Calculated properties

Calculations on Mg4STe3 [P-4m2] with DFT (PBE) yield a bulk modulus of 38 GPa. With optB88-vdW, we obtain for TiGeSiN4 [No. 8] (remark: doubtful: the gap is so narrow that the bands may be crossed or inverted) a theoretical E_g^dir of 0.131 eV. With DFT-LDA, we obtain for CoNi3Si8 [No. 47] (under +3.38% shear between [001] and [100]) a mean nearest-neighbour (NN) spacing of 2.292 angstrom and a shortest Si–neighbor distance in the first coordination shell of 2.281 angstrom. Calculations on W4S7Se [Pm] (+1% uniaxial strain along [010]) with rev-vdW-DF2 yield a reciprocal of the direction-averaged inverse hole effective mass of 0.631 mₑ.